With DFT (r2SCAN), we obtain for N on O's site with added H near the interface of amorphous SiO2 on amorphous InGaZnO4 (6.5 Å into the amorphous InGaZnO4 from interface 1) (remark: one site in one model; not checked against measurements) a H binding energy relative to interstitial H 6.0 Å into a-InGaZnO4, positive if bound, E_F at the CBM of a-InGaZnO4 of 0.65 eV.